First-principles data

| Crystal | Space group | Functional | Result |
|---|---|---|---|
| Ni7GaGe2 | #139 | r2SCAN | Ni 3d partial density of states at the Fermi level per eV per Ni atom 0.41; Ga 4s partial density of states at the Fermi level per eV per Ga atom 0.031; Ga 4p partial density of states at the Fermi level per eV per Ga atom 0.19; Ge 4s partial density of states at the Fermi level per eV per Ge atom 0.040; Ge 4p partial density of states at the Fermi level per eV per Ge atom 0.26 |
| Zr2Au4Al3 | #64 | r2SCAN | Zr 4d partial density of states at the Fermi level per eV per Zr atom 1.34; Au 5d partial density of states at the Fermi level per eV per Au atom 0.12; Al 3p partial density of states at the Fermi level per eV per Al atom 0.28 |
| FeIr5Al6 | Cmmm | r2SCAN | Fe 3d partial density of states at the Fermi level per eV per Fe atom 0.22; Ir 5d partial density of states at the Fermi level per eV per Ir atom 0.11; Al 3p partial density of states at the Fermi level per eV per Al atom 0.055 |
| Gd2PtAl4Ge2 | #139 | r2SCAN | Gd 5d partial density of states at the Fermi level per eV per Gd atom 0.62; Gd 4f partial density of states at the Fermi level per eV per Gd atom 0.073; Pt 5d partial density of states at the Fermi level per eV per Pt atom 0.099; Al 3p partial density of states at the Fermi level per eV per Al atom 0.15; Ge 4s partial density of states at the Fermi level per eV per Ge atom 0.016; Ge 4p partial density of states at the Fermi level per eV per Ge atom 0.27 |
| Y2NiIrGa4 | #38 | r2SCAN | Y 4d partial density of states at the Fermi level per eV per Y atom 0.63; Ni 3d partial density of states at the Fermi level per eV per Ni atom 0.42; Ir 5d partial density of states at the Fermi level per eV per Ir atom 0.40; Ga 4s partial density of states at the Fermi level per eV per Ga atom 0.031; Ga 4p partial density of states at the Fermi level per eV per Ga atom 0.33 |
| Ir2SnSb | #26 | r2SCAN | Ir 5d partial density of states at the Fermi level per eV per Ir atom 0.25; Sn 5s partial density of states at the Fermi level per eV per Sn atom 0.028; Sn 5p partial density of states at the Fermi level per eV per Sn atom 0.12; Sb 5s partial density of states at the Fermi level per eV per Sb atom 0.035; Sb 5p partial density of states at the Fermi level per eV per Sb atom 0.17 |
| MgZnAl | #62 | r2SCAN | Zn 3d partial density of states at the Fermi level per eV per Zn atom 0.007; Al 3p partial density of states at the Fermi level per eV per Al atom 0.24 |
| La2Pd6BSb | R-3m | r2SCAN | La 5d partial density of states at the Fermi level per eV per La atom 0.41; La 4f partial density of states at the Fermi level per eV per La atom 0.037; Pd 4d partial density of states at the Fermi level per eV per Pd atom 0.12; B 2p partial density of states at the Fermi level per eV per B atom 0.25; Sb 5s partial density of states at the Fermi level per eV per Sb atom 0.011; Sb 5p partial density of states at the Fermi level per eV per Sb atom 0.27 |